Simulation summary

Crystal, Case, Functional, Remark, Piezoelectric tensor element e33 [C m⁻²], Piezoelectric tensor element e31 [C m⁻²], Piezoelectric tensor element e32 [C m⁻²], Piezoelectric tensor element e15 [C m⁻²], Piezoelectric tensor element e24 [C m⁻²]
polar orthorhombic (Pca21) ZrO2 with Mg on 6.25% of the cation sites and Nb on 12.5% of the cation sites, "stress-free, one quasi-random Zr26Nb4Mg2O64 cell, single domain, axis 1 the long one and 3 along the polarization as counted from fluorite", hybrid DFT (HSE06), not checked against measurements, -1.66, -3.12, -2.13, -0.46, 0.69
polar orthorhombic (Pca21) ZrO2 with Ba on 6.25% of the cation sites and Nb on 12.5% of the cation sites, "stress-free, one quasi-random Zr26Nb4Ba2O64 cell, single domain, axis 1 the long one and 3 along the polarization as counted from fluorite", hybrid DFT (HSE06), not checked against measurements, -2.39, -4.04, -3.09, -0.52, 0.36
polar orthorhombic (Pca21) Hf0.75Zr0.25O2 with Ge on 3.12% of the cation sites, "stress-free, one quasi-random Hf23Zr8GeO64 cell, single domain, axis 1 the long one and 3 along the polarization as counted from fluorite", DFT-PBEsol, not checked against measurements, -1.48, -1.88, -1.57, -0.32, 0.74
"Sc,H-codoped polar orthorhombic Hf0.5Zr0.5O2 (Pca2₁) with Sc on 6.25% of cation sites and H on 3.12% of anion sites", "stress-free, one quasi-random Hf15Zr15Sc2O62H2 cell, single domain, axis 1 the long one and 3 along the polarization as counted from fluorite", r2SCAN+rVV10, not checked against measurements, -1.35, -1.46, -1.58, -0.23, 0.60